DFT results

[r²SCAN+rVV10] CaMg₃Zn₂Bi₄ in C2/m: formation energy from the elements = -0.32 eV atom⁻¹
[r2SCAN] Th₂Mn₃Al in R-3m: mass density = 8.75 g cm⁻³, decomposition energy (negative if stable) = 9 meV/atom, crystal binding energy relative to isolated atoms = 4.35 eV atom⁻¹, total DOS at the Fermi energy = 0.92 per eV per atom
[r²SCAN+rVV10] LiGeTe₂ in P-1: cell volume per atom = 28.3 Å3/atom
[r²SCANh] Be₂SiC₂ in P6₃mc: cell volume per atom = 8.4 Å3/atom
[LAK] Ti₂RuO₆ in P2₁/c: calculated Eg (direct) = 0.65 eV
[r²SCAN+rVV10] MnNH in P4/nmm: shear modulus = 27 GPa, Young's modulus (Y) = 67 GPa
[r²SCAN+U] (10-10)-oriented La₂CuAlO₆ surface in R32: surface energy σ = 1.47 J m-2
[r2SCAN] Zn₃PtO₅ in Pmn2₁: calculated band gap = 1.03 eV
[r²SCAN+rVV10] W2Fe3Ge in P63/mmc: net spin moment = 1.25 μ_B/atom
[r2SCAN] Sr₂LaScO₅ in P4/mmm: formation energy from the elements = -3.35 eV atom⁻¹
[r2SCAN] LiAlW₂N₄ in P-3m1: bulk modulus B0 = 239 GPa
[r²SCAN+rVV10] CuRuO5 in C2/c (remark: the magnetic order is undecided): site magnetic moment (max.) = 0.30 Bohr magnetons, magnetic polarization J = 0.05 T, magnitude of the spin polarization at the Fermi level = 40 %, energy of the lowest non-ferromagnetic order relative to the ferromagnetic state = 1 meV per magnetic atom
[HSE06] FeV(BO₃)₂ in R-3: calculated Eg (direct) = 2.56 eV, mass density = 4.17 g cm⁻³, decomposition energy (negative if stable) = 2 meV/atom
[PBEsol+DMFT at 600 K with a fixed double counting, paramagnetic] Ti2VGa in P-6m2: energy gap from paramagnetic DMFT = 0.0 eV, DMFT mass enhancement = 1.33, electronic specific heat coefficient γ per formula unit from dynamical mean-field theory = 5.6 mJ/(mol K²), largest unscreened (instantaneous) local moment along one axis within DMFT = 2.06 Bohr magnetons, largest PM-state long-lived site magnetic moment along one axis calculated with DMFT = 0.64 Bohr magnetons
[PBEsol] (10-10)-oriented Hf₄VC₃As₂ surface in P-3m1: work function φ = 3.83 eV
[r²SCAN+rVV10] ordered In₀.₅Ga₁.₅Se₃ in P-3m1: formation energy from the elements = -0.53 eV atom⁻¹